MgNbB₄ (space group #71), spin-orbit: if heavy | r2SCAN with the coupling to phonons | Sommerfeld coefficient γ in r2SCAN, with any correction for spin-orbit coupling: 3.46 mJ/(mol K²)
CaSn₄Te₅ (space group #65) | r2SCAN+rVV10 | density: 5.99 g/cm³ | energy above competing phases: 41 meV/atom | cohesive energy: 3.43 eV/atom